First-principles data

Crystal & Case & Theory & Remark & Result \\
\hline
molybdenum cluster containing 6 atoms, supported on copper(111) & energetically best arrangement flat on the substrate & r2SCAN+rVV10 & - & shortest Mo-Mo bond length in the cluster 2.14 Å; minimum distance to surface Cu atoms 2.57 Å; cluster net charge from Bader analysis 1.11 e; total Hirshfeld spin moment of the cluster 0.0 μ_B; adhesion energy from a single-point free-cluster reference at the supported geometry (positive if bound) 11.74 eV \\
Rh(cyclo[CH2CH2CHCHCH2CHCHCH])Cp adsorbed on Rh(211) & - & optB88-vdW//rev-vdW-DF2 & the same calculation in rev-vdW-DF2 missed its lab check; some starts fell apart, so it may be short-lived & formation energy relative to Rh(s), CH$_4$(g) and H$_2$(g) 10.18 eV \\